First-principles data

borophosphosilicate glass with a 3:2:14 molar ratio of boron to phosphorus to silicon (model composition Si28B6P4O75), reaction B-O + H2 → B-H + H-O of one molecule with one B-O bond, one site chosen for a low-lying TS, bond length 1.37 Å, attacked B neighbors: 3 O, leaving O neighbors: 1 B + 1 Si, B–O–Si angle: 129° | transition-state theory on r2SCAN+rVV10 (remark: not checked against measurements; the glass is a bond-switching model; the highest of 2 saddles; no tunnelling or back reaction) | log10 of the frequency factor in s⁻¹ at 25 °C, zero-point term included: 12.9 | decadic logarithm of the rate coefficient in s⁻¹ for a molecule in the site neighbouring the bond at 400 °C: 2.2 | log10 of the reaction rate per bond in s⁻¹ at 400 °C, in equilibrium with the gas at 1 bar: -7.2 | log10 of the frequency factor in s⁻¹ at 400 °C, zero-point term included: 12.4 | decadic logarithm of the rate coefficient in s⁻¹ for a molecule in the site neighbouring the bond at 900 °C: 6.3 | log10 of the reaction rate per bond in s⁻¹ at 900 °C, in equilibrium with the gas at 1 bar: -1.4
amorphous-phase GeS2, reaction Ge-S + HF → Ge-F + H-S of one molecule with one Ge-S bond, one bond selected for low ETS, r = 2.35 Å, CN(attacked Ge) = 2 S, CN(leaving S) = 2 Ge, θ(Ge–S–Ge) = 83° | transition-state theory on r2SCAN+rVV10 (remark: not checked against measurements; a learned potential made the glass; the attacked bond doesn't fully break; no tunnelling or back reaction) | log10 of the frequency factor in s⁻¹ at 25 °C, zero-point term included: 14.2 | decadic logarithm of the rate coefficient in s⁻¹ for a molecule in the site neighbouring the bond at 400 °C: 10.9 | log10 of the reaction rate per bond in s⁻¹ at 400 °C, in equilibrium with the gas at 1 bar: 6.1 | log10 of the frequency factor in s⁻¹ at 400 °C, zero-point term included: 13.2 | decadic logarithm of the rate coefficient in s⁻¹ for a molecule in the site neighbouring the bond at 900 °C: 11.6 | log10 of the reaction rate per bond in s⁻¹ at 900 °C, in equilibrium with the gas at 1 bar: 6.1
porous organosilicate glass (SiCOH) with a CH3:Si ratio of 2:3 (Si27C18O45H54 model), reaction Si-CH3 + HF → Si-F + CH4 of one molecule with one Si-CH3 bond, at one 1.84 Å bond picked for a low transition state, with the attacked Si bonded to O at 1.62, O at 1.62, O at 1.63 and C at 1.84 Å, and the leaving C to H at 1.09, H at 1.09, H at 1.10 and Si at 1.84 Å at angles of 110°, 111° and 111° to the bond | transition-state theory on r2SCAN+rVV10 (remark: not checked against measurements; the glass is a bond-switching model; no tunnelling or back reaction) | log10 of the frequency factor in s⁻¹ at 900 °C, zero-point term included: 12.4
phosphosilicate glass with one P to eight Si (modelled as Si32P4O74), reaction P-O + H2O → P-OH + H-O of one molecule with one P-O bond, at one 1.59 Å bond picked as typical, with the attacked P bonded to 4 O, and the leaving O to 2 P at an angle of 133° to the bond | transition-state theory on r2SCAN+rVV10 (remark: not checked against measurements; the glass is a bond-switching model; the highest of 2 saddles; the H passes by way of another atom; a higher saddle may lie on the way; no tunnelling or back reaction) | log10 of the frequency factor in s⁻¹ at 900 °C, zero-point term included: 11.9
hydrogenated a-SiC containing 42 atom % H (Si40C44H60 supercell), reaction Si-C + NH3 → Si-NH2 + H-C of one molecule with one Si-C bond, at one 1.91 Å bond picked for a low transition state and for a low product, with the attacked Si bonded to 1 H and 3 C, and the leaving C to 1 H and 3 Si at angles of 101°, 103° and 131° to the bond | transition-state theory on r2SCAN+rVV10 (remark: not checked against measurements; the glass is a bond-switching model; no tunnelling or back reaction) | log10 of the frequency factor in s⁻¹ at 25 °C, zero-point term included: 12.7 | decadic logarithm of the rate coefficient in s⁻¹ for a molecule in the site neighbouring the bond at 400 °C: 5.4 | log10 of the reaction rate per bond in s⁻¹ at 400 °C, in equilibrium with the gas at 1 bar: -2.8 | log10 of the frequency factor in s⁻¹ at 400 °C, zero-point term included: 12.6 | decadic logarithm of the rate coefficient in s⁻¹ for a molecule in the site neighbouring the bond at 900 °C: 8.5 | log10 of the reaction rate per bond in s⁻¹ at 900 °C, in equilibrium with the gas at 1 bar: 0.8
amorphous-phase TiO2, reaction Ti-O + H2 → Ti-H + H-O of one molecule with one Ti-O bond, for one 1.87 Å Ti–O bond chosen for its low-energy transition state, attacked Ti coordinated by 5 O, leaving O by 3 Ti, Ti–O–Ti angles 101° and 124° to that bond | transition-state theory on r2SCAN+rVV10 (remark: not checked against measurements; a learned potential made the glass; other bonds change too; reducing the cations instead may be far more favourable; includes the molecule's move from another atom, where it may react more easily; the attacked bond doesn't fully break; no tunnelling or back reaction) | log10 of the frequency factor in s⁻¹ at 25 °C, zero-point term included: 14.7 | log10 of the frequency factor in s⁻¹ at 400 °C, zero-point term included: 13.8 | log10 of the frequency factor in s⁻¹ at 900 °C, zero-point term included: 13.4
fluorinated silicate glass (SiOF) containing 7 at.% F (Si36F8O68 cell), reaction Si-F + HCl → Si-Cl + HF of one molecule with one Si-F bond, single site chosen for low TS energy, bond length: 1.58 Å, attacked Si coordination: F 1.58 Å, O 1.60 Å, O 1.61 Å, O 1.61 Å, leaving F coordination: 1 Si | transition-state theory on r2SCAN+rVV10 (remark: not checked against measurements; the glass is a bond-switching model; no tunnelling or back reaction) | log10 of the frequency factor in s⁻¹ at 900 °C, zero-point term included: 12.2
amorphous SiO2 of ordinary density, built by bond switching, reaction Si-O + NH3 → Si-NH2 + H-O of one molecule with one Si-O bond, at one 1.61 Å bond picked as typical, with the attacked Si bonded to 4 O, and the leaving O to 2 Si at an angle of 146° to the bond | transition-state theory on r2SCAN+rVV10 (remark: not checked against measurements; the glass is a bond-switching model; other bonds change too; includes the molecule's move from another atom, where it may react more easily; no tunnelling or back reaction) | log10 of the frequency factor in s⁻¹ at 25 °C, zero-point term included: 15.2 | decadic logarithm of the rate coefficient in s⁻¹ for a molecule in the site neighbouring the bond at 400 °C: -0.6 | log10 of the frequency factor in s⁻¹ at 400 °C, zero-point term included: 13.9 | decadic logarithm of the rate coefficient in s⁻¹ for a molecule in the site neighbouring the bond at 900 °C: 5.2 | log10 of the frequency factor in s⁻¹ at 900 °C, zero-point term included: 13.5
carbon-bridged OSG (SiCOH) with bridging CH2:O = 1:3 (model Si32C16O48H32), reaction Si-O + H2 → Si-H + H-O of one molecule with one Si-O bond, attack on Si bonded to 3 O and 1 C, cleaving one typical 1.62 Å bond to O that bridges 2 Si at 138° | transition-state theory on r2SCAN+rVV10 (remark: not checked against measurements; the glass is a bond-switching model; no tunnelling or back reaction) | log10 of the frequency factor in s⁻¹ at 25 °C, zero-point term included: 10.6 | decadic logarithm of the rate coefficient in s⁻¹ for a molecule in the site neighbouring the bond at 400 °C: -11.1 | log10 of the reaction rate per bond in s⁻¹ at 400 °C, in equilibrium with the gas at 1 bar: -15.7 | log10 of the frequency factor in s⁻¹ at 400 °C, zero-point term included: 10.6 | decadic logarithm of the rate coefficient in s⁻¹ for a molecule in the site neighbouring the bond at 900 °C: -2.0 | log10 of the reaction rate per bond in s⁻¹ at 900 °C, in equilibrium with the gas at 1 bar: -6.3
amorphous hydrogenated silicon nitride (SiN:H) with 20 atomic percent hydrogen (simulation cell Si44N62H26), reaction Si-N + HF → Si-F + H-N of one molecule with one Si-N bond, at one representative 1.76 Å Si–N bond, attacked Si coordinated by 4 N, leaving N by 1 H and 2 Si at 103° and 121° to that bond | transition-state theory on r2SCAN+rVV10 (remark: not checked against measurements; the glass is a bond-switching model; the attacked bond doesn't fully break; no tunnelling or back reaction) | log10 of the frequency factor in s⁻¹ at 900 °C, zero-point term included: 12.6
amorphous-phase Si2N2O, reaction Si-N + NH3 → Si-NH2 + H-N of one molecule with one Si-N bond, single site selected for low ETS, d(Si–N) = 1.76 Å, attacked Si bonded to 2 O + 2 N, leaving N to 3 Si, ∠Si–N–Si = 116° and 130° from this bond | transition-state theory on r2SCAN+rVV10 (remark: not checked against measurements; a learned potential made the glass; rough, as the saddle's unstable mode wasn't resolved; no tunnelling or back reaction) | log10 of the frequency factor in s⁻¹ at 25 °C, zero-point term included: 13.6 | decadic logarithm of the rate coefficient in s⁻¹ for a molecule in the site neighbouring the bond at 400 °C: 9.0 | log10 of the reaction rate per bond in s⁻¹ at 400 °C, in equilibrium with the gas at 1 bar: 0.6 | log10 of the frequency factor in s⁻¹ at 400 °C, zero-point term included: 13.3 | decadic logarithm of the rate coefficient in s⁻¹ for a molecule in the site neighbouring the bond at 900 °C: 10.7 | log10 of the reaction rate per bond in s⁻¹ at 900 °C, in equilibrium with the gas at 1 bar: 2.3
borosilicate glass with four B to 15 Si (modelled as Si30B8O72), reaction B-O + NH3 → B-NH2 + H-O of one molecule with one B-O bond, at one 1.37 Å bond picked for a low product, with the attacked B bonded to 3 O, and the leaving O to 2 B at an angle of 130° to the bond | transition-state theory on r2SCAN+rVV10 (remark: not checked against measurements; the glass is a bond-switching model; no tunnelling or back reaction) | log10 of the frequency factor in s⁻¹ at 25 °C, zero-point term included: 14.7 | decadic logarithm of the rate coefficient in s⁻¹ for a molecule in the site neighbouring the bond at 400 °C: 3.4 | log10 of the reaction rate per bond in s⁻¹ at 400 °C, in equilibrium with the gas at 1 bar: 1.9 | log10 of the frequency factor in s⁻¹ at 400 °C, zero-point term included: 13.8 | decadic logarithm of the rate coefficient in s⁻¹ for a molecule in the site neighbouring the bond at 900 °C: 7.5 | log10 of the reaction rate per bond in s⁻¹ at 900 °C, in equilibrium with the gas at 1 bar: 3.4
SiN:H (Si-rich, amorphous, H content 13 at.%, model Si52N56H16), reaction Si-H + HF → Si-F + H2 of one molecule with one Si-H bond, at one 1.49 Å bond picked for a low transition state, with the attacked Si bonded to 1 H, 2 N and 1 Si, and the leaving H to 1 Si | transition-state theory on r2SCAN+rVV10 (remark: not checked against measurements; the glass is a bond-switching model; no tunnelling or back reaction) | log10 of the frequency factor in s⁻¹ at 25 °C, zero-point term included: 13.6 | decadic logarithm of the rate coefficient in s⁻¹ for a molecule in the site neighbouring the bond at 400 °C: 4.6 | log10 of the reaction rate per bond in s⁻¹ at 400 °C, in equilibrium with the gas at 1 bar: 2.2 | log10 of the frequency factor in s⁻¹ at 400 °C, zero-point term included: 12.8 | decadic logarithm of the rate coefficient in s⁻¹ for a molecule in the site neighbouring the bond at 900 °C: 7.9 | log10 of the reaction rate per bond in s⁻¹ at 900 °C, in equilibrium with the gas at 1 bar: 3.8
SiOCN (amorphous, 11 at% H, model formula Si40O40N18C10H14), reaction Si-N + H2 → Si-H + H-N of one molecule with one Si-N bond, at a representative 1.73 Å Si–N bond, attacked Si coordinated by 2 O, 1 N and 1 C, leaving N by 3 Si at 116° and 118° to the bond | transition-state theory on r2SCAN+rVV10 (remark: not checked against measurements; the glass is a bond-switching model; the attacked bond doesn't fully break; no tunnelling or back reaction) | log10 of the frequency factor in s⁻¹ at 25 °C, zero-point term included: 8.8 | decadic logarithm of the rate coefficient in s⁻¹ for a molecule in the site neighbouring the bond at 400 °C: -11.8 | log10 of the reaction rate per bond in s⁻¹ at 400 °C, in equilibrium with the gas at 1 bar: -13.9 | log10 of the frequency factor in s⁻¹ at 400 °C, zero-point term included: 9.0 | decadic logarithm of the rate coefficient in s⁻¹ for a molecule in the site neighbouring the bond at 900 °C: -3.1 | log10 of the reaction rate per bond in s⁻¹ at 900 °C, in equilibrium with the gas at 1 bar: -5.3
amorphous-phase Hf2Si2O5N2, reaction Hf-N + NH3 → Hf-NH2 + H-N of one molecule with one Hf-N bond, at one 2.01 Å bond picked for a low transition state and for a low product, with the attacked Hf bonded to 4 O and 2 N, and the leaving N to 2 Si and 1 Hf at angles of 121° and 138° to the bond | transition-state theory on r2SCAN+rVV10 (remark: not checked against measurements; a learned potential made the glass; other bonds change too; includes the molecule's move from another atom, where it may react more easily; rough, as the saddle's unstable mode wasn't resolved; the attacked bond doesn't fully break; a higher saddle may lie on the way; no tunnelling or back reaction) | log10 of the frequency factor in s⁻¹ at 25 °C, zero-point term included: 13.9 | log10 of the frequency factor in s⁻¹ at 400 °C, zero-point term included: 13.1 | log10 of the frequency factor in s⁻¹ at 900 °C, zero-point term included: 12.8
amorphous SiBCN with 8% H (modelled as Si28B24N54C8H10), reaction B-C + H2 → B-H + H-C of one molecule with one B-C bond, at one 1.72 Å bond picked for a low transition state, with the attacked B bonded to 1 N and 2 C, and the leaving C to 4 B at angles of 87°, 109° and 119° to the bond | transition-state theory on r2SCAN+rVV10 (remark: not checked against measurements; the glass is a bond-switching model; other bonds change too; no tunnelling or back reaction) | log10 of the frequency factor in s⁻¹ at 25 °C, zero-point term included: 8.6 | log10 of the frequency factor in s⁻¹ at 400 °C, zero-point term included: 9.1 | log10 of the frequency factor in s⁻¹ at 900 °C, zero-point term included: 9.0
amorphous Al2O3, reaction Al-O + CH3OH → Al-OCH3 + H-O of one molecule with one Al-O bond, at one 1.91 Å bond picked as typical, with the attacked Al bonded to 5 O, and the leaving O to 4 Al at angles of 91°, 92° and 156° to the bond | transition-state theory on r2SCAN+rVV10 (remark: not checked against measurements; a learned potential made the glass; other bonds change too; the attacked bond doesn't fully break; no tunnelling or back reaction) | log10 of the frequency factor in s⁻¹ at 25 °C, zero-point term included: 15.0 | log10 of the frequency factor in s⁻¹ at 400 °C, zero-point term included: 14.0 | log10 of the frequency factor in s⁻¹ at 900 °C, zero-point term included: 13.7
amorphous-phase Zr2Al2O7, reaction Al-O + H2O → Al-OH + H-O of one molecule with one Al-O bond, single site picked for low TS energy, d(Al–O) = 1.81 Å, attacked Al coordination 5 O, leaving O coordination 1 Al + 2 Zr, angles to the bond at that O = 101°, 125° | transition-state theory on r2SCAN+rVV10 (remark: not checked against measurements; a learned potential made the glass; other bonds change too; the attacked bond doesn't fully break; no tunnelling or back reaction) | log10 of the frequency factor in s⁻¹ at 25 °C, zero-point term included: 14.9 | log10 of the frequency factor in s⁻¹ at 400 °C, zero-point term included: 14.0 | log10 of the frequency factor in s⁻¹ at 900 °C, zero-point term included: 13.7
amorphous Si42C10O64 cell representing H-free SiOC with 9 at.% C, reaction Si-C + H2 → Si-H + H-C of one molecule with one Si-C bond, one typical bond, r(Si–C) = 1.92 Å, CN(attacked Si) = 2 O + 2 C, CN(leaving C) = 4 Si, θ at C = 100°, 110°, 113° relative to the bond | transition-state theory on r2SCAN+rVV10 (remark: not checked against measurements; the glass is a bond-switching model; other bonds change too; no tunnelling or back reaction) | log10 of the frequency factor in s⁻¹ at 25 °C, zero-point term included: 14.0 | decadic logarithm of the rate coefficient in s⁻¹ for a molecule in the site neighbouring the bond at 400 °C: 1.6 | log10 of the reaction rate per bond in s⁻¹ at 400 °C, in equilibrium with the gas at 1 bar: -16.9 | log10 of the frequency factor in s⁻¹ at 400 °C, zero-point term included: 13.4 | decadic logarithm of the rate coefficient in s⁻¹ for a molecule in the site neighbouring the bond at 900 °C: 6.4 | log10 of the reaction rate per bond in s⁻¹ at 900 °C, in equilibrium with the gas at 1 bar: -7.0
organosilicate glass (SiCOH) with CH3/Si = 1 (Si22C22O33H66 model), reaction Si-CH3 + H2O → Si-OH + CH4 of one molecule with one Si-CH3 bond, single site chosen for a low-energy product: bond length 1.83 Å, Si under attack with 3 O and 1 C neighbors, departing C with 3 H and 1 Si neighbors and angles to the bond of 108°, 111° and 113° | transition-state theory on r2SCAN+rVV10 (remark: not checked against measurements; the glass is a bond-switching model; no tunnelling or back reaction) | log10 of the frequency factor in s⁻¹ at 900 °C, zero-point term included: 13.2
Si36O75H6 model of amorphous SiO2 with a 1:6 OH-to-Si ratio, reaction Si-OH + H2O → Si-OH + H2O of one molecule with one Si-OH bond, for a single site chosen for its low-energy transition state, bond length 1.61 Å, the Si under attack bound to 4 O and the departing O to 1 H and 1 Si at 120° to that bond | transition-state theory on r2SCAN+rVV10 (remark: not checked against measurements; the glass is a bond-switching model; no tunnelling or back reaction) | log10 of the frequency factor in s⁻¹ at 900 °C, zero-point term included: 12.5
organosilica glass (SiCOH) with Si:CH3 = 3:1 (model composition Si30C10O55H30), reaction Si-O + H2O → Si-OH + H-O of one molecule with one Si-O bond, scissile bond of 1.64 Å chosen to give a low-energy transition structure, attacked Si center bearing 3 O and 1 C, departing O 2-fold coordinated by Si with a bond angle of 124° | transition-state theory on r2SCAN+rVV10 (remark: not checked against measurements; the glass is a bond-switching model; no tunnelling or back reaction) | log10 of the frequency factor in s⁻¹ at 900 °C, zero-point term included: 11.6
hydrogenated amorphous silicon carbonitride (SiCN:H) with 39% H (modelled as Si36N22C28H54), reaction Si-H + HCl → Si-Cl + H2 of one molecule with one Si-H bond, at one 1.49 Å bond picked as typical, with the attacked Si bonded to 2 H and 2 C, and the leaving H to 1 Si | transition-state theory on r2SCAN+rVV10 (remark: not checked against measurements; the glass is a bond-switching model; no tunnelling or back reaction) | log10 of the frequency factor in s⁻¹ at 25 °C, zero-point term included: 12.7 | decadic logarithm of the rate coefficient in s⁻¹ for a molecule in the site neighbouring the bond at 400 °C: 1.5 | log10 of the reaction rate per bond in s⁻¹ at 400 °C, in equilibrium with the gas at 1 bar: -1.3 | log10 of the frequency factor in s⁻¹ at 400 °C, zero-point term included: 12.7 | decadic logarithm of the rate coefficient in s⁻¹ for a molecule in the site neighbouring the bond at 900 °C: 6.4 | log10 of the reaction rate per bond in s⁻¹ at 900 °C, in equilibrium with the gas at 1 bar: 1.8
amorphous Zn2SiO4, reaction Zn-O + H2O → Zn-OH + H-O of one molecule with one Zn-O bond, at one 1.9 Å bond picked as typical, with the attacked Zn bonded to 4 O, and the leaving O to 1 Si and 2 Zn at angles of 113° and 119° to the bond | transition-state theory on r2SCAN+rVV10 (remark: not checked against measurements; a learned potential made the glass; other bonds change too; includes the molecule's move from another atom, where it may react more easily; rough, as the saddle's unstable mode wasn't resolved; the attacked bond doesn't fully break; a higher saddle may lie on the way; no tunnelling or back reaction) | log10 of the frequency factor in s⁻¹ at 25 °C, zero-point term included: 13.3 | log10 of the frequency factor in s⁻¹ at 400 °C, zero-point term included: 13.3 | log10 of the frequency factor in s⁻¹ at 900 °C, zero-point term included: 13.4